Computed values

When PdCa<sub>4</sub>Se<sub>6</sub> in R-3c, No. 167 is calculated with PBEsol, the formation energy is -1.46 eV per atom. We ran HISS on Fe<sub>3</sub>MnB<sub>4</sub> in C2/m, No. 12 (remark: doubtful: it includes the strain energy of another functional's geometry) and found that its energy relative to the Pmm2 order is 1.504 meV/atom.